* reaction Mo(CH2CHCH2)Cp(CO)2* → Mo(cyclo[CCHCHCHCH])(CH2CHCH2)(CO)2* + H* on Mo(321) precovered with 10.8 H per nm², 1.67 nm² of surface per periodic cell: RPBE//rev-vdW-DF2 (remark: the barrier may be too high, as the path starts above the reactants' lowest state; the barrier may be too low, as DFT didn't follow the whole path) ETS − E(gas-phase reactant) 1.08 eV